DFT results

At the r²SCAN+rVV10 level, Fm-3m Ag(100) on P42/nmc Zn3P2(001) (remark: this method failed a lab check: work of separation) shows an interface separation energy of 1.02 J/m^2.